Simulation summary

compound	symmetry	case	method	result
BaRh2GeP	-	(100)-oriented film, ca. 8 Å thick, outermost rhodium exchanged for cobalt	GAM	work function φ 3.54 eV
tetragonal RbK₂H₂F	No. 139	neutral antisite Rb on the K sublattice, 30 atoms per supercell	PBEsol+D3(BJ)	calculated maximum gap around the Fermi energy 3.562 eV; calculated occupied-unoccupied gap 3.562 eV